Computed values

Calculations on FeNi3O4 in Pm-3m with revTPSS (remark: not the ground state) yield a net magnetic moment μ of 1.2 μ_B/atom. With HSE06@PBE, we obtain for CaBi₂O₆ in Pmn2₁ a calculated bandgap of 1.3 eV. With DFT (PBE), we obtain for AgBiO₂ in R3̄m an a of 3.698 angstrom, a density ρ of 7.641 g cm⁻³, a ⟨dNN⟩ of 2.159 angstrom and a mean separation ⟨d⟩ between bismuth and its 6 closest neighbors of 2.414 angstrom. With DFT (PBEsol), we obtain for the (001) facet of PbSn in Pmma (thickness t = 13.4 Å) a calculated bandgap of 0.0 eV. Calculations on Rb₂SiBrI₅ in I4mm with CHGNet 0.3.0 (machine-learned potential) yield a mean atomic volume of 41 Å³ per atom. Calculations on γ-MoC in P6̄m2 with DFT (PBEsol) yield a DOS near EF (about ±0.2 eV) of 0.214 states/eV per atom and an average Fermi velocity of 5.639 10⁵ m/s. With DFT (PBE), we obtain for Al substituting for Ni in BaNiS2 in P4/nmm (12.5% Al) a DOS near EF (about ±0.4 eV) of 0.510 states/eV per atom. Calculations on Cu₆Zn in C2/m with DFT (PBEsol) yield a formation enthalpy of 0.0 eV/atom.